{"compound": "bond scission of adsorbed BHN(CH3)2 that gives BN(CH3)2* and H* on molybdenum (110)", "method": "harmonic transition-state theory on RPBE//rev-vdW-DF2", "log10 of the forward rate constant in s⁻¹ (200 °C)": 10.3, "log10 of the forward rate constant in s⁻¹ (300 °C)": 10.9, "log10 of the forward rate constant in s⁻¹ (400 °C)": 11.2, "log10 of the backward rate constant in s⁻¹ (300 °C, per site at unit coverages)": 9.9}
{"compound": "the reaction RuCp2* + O* → Ru(Cp)* + cyclo[CH(O)CHCHCHCH]* on Ru(10-15)", "method": "harmonic transition-state theory on r2SCAN+rVV10//rev-vdW-DF2", "remark": "the same calculation in rev-vdW-DF2 missed its lab check on barriers; only an estimate, as no saddle converged", "log10 of the forward rate constant in s⁻¹ (200 °C, per site at unit coverages)": -11.7, "log10 of the forward rate constant in s⁻¹ (300 °C, per site at unit coverages)": -7.6, "log10 of the forward rate constant in s⁻¹ (400 °C, per site at unit coverages)": -4.7, "log10 of the backward rate constant in s⁻¹ (300 °C, per site at unit coverages)": -8.4}